r2SCAN+rVV10 predicts that the (001) Hg4MgTe5 surface in I-4m2, #119 (half a layer of Hg termination above Te, Hg, Te, Hg, Te and Hg, from the bulk band edges) has an electron affinity of 4.90 eV.